We ran r²SCAN+D3(BJ) on sulfur at the tellurium position in Y$_{8}$GeTe$_{3}$Se$_{3}$ (R-3m) (1 in 6) and found that its density of states within about 0.4 eV of the Fermi level is 0.432 states/eV per atom.
When a neutral Au-on-Ti antisite (8-fold site) in Ti2Pd2Au2InAl (P-4m2) (32-atom cell) is calculated with r²SCAN+SOC (remark: doubtful: the average over energy may be far from the value at the Fermi level itself, and can even change the other way), the density of states within about 0.4 eV of the Fermi level is 0.530 states/eV per atom.
When a neutral Te vacancy in In5Bi2Te (Fmm2) (32-atom cell) is calculated with r²SCAN+D3(BJ), the density of states within about 0.4 eV of the Fermi level is 0.449 states/eV per atom.
We ran mBEEF on Zr$_{6}$RhAs$_{2}$ (P31m) and found that its density of states within about 0.4 eV of the Fermi level is 0.810 states/eV per atom.
When silver at the germanium position in Y$_{5}$Ge$_{3}$ (P6$_{3}$/mcm) (1 in 12) is calculated with DFT-PBEsol, the density of states within about 0.4 eV of the Fermi level is 0.736 states/eV per atom.
When platinum at the manganese position in orthorhombic MnAl$_{6}$ (1 in 6) is calculated with DFT (LDA), the density of states within about 0.4 eV of the Fermi level is 0.315 states/eV per atom.
When indium at the gold position (site 3 of 5) in Au$_{12}$Cu$_{3}$Zn (P4/mmm) (8.33% In) is calculated with DFT-PBEsol, the density of states within about 0.4 eV of the Fermi level is 0.303 states/eV per atom.
When antimony at the selenium position (site 5 of 5) in Hf$_{3}$TiSe$_{5}$Te$_{3}$ (P3m1) (5% Sb) is calculated with TASK, the density of states within about 0.4 eV of the Fermi level is 0.211 states/eV per atom.
We ran r²SCAN+rVV10 on Zr$_{4}$N (Pm-3m) and found that its density of states within about 0.4 eV of the Fermi level is 0.800 states/eV per atom.
We ran DFT-PBEsol on potassium at the strontium position in SrPtAs (I4$_{1}$md) (1 in 10) and found that its density of states within about 0.4 eV of the Fermi level is 0.439 states/eV per atom.
When Pd3Ni3AgAu2In6 (R3) is calculated with DFT (LDA), the density of states within about 0.4 eV of the Fermi level is 0.483 states/eV per atom.
When a neutral Bi vacancy (site 1 of 2) in Sr8PtBi5 (I-4) (28-atom cell) is calculated with r²SCAN+SOC, the density of states within about 0.4 eV of the Fermi level is 0.253 states/eV per atom.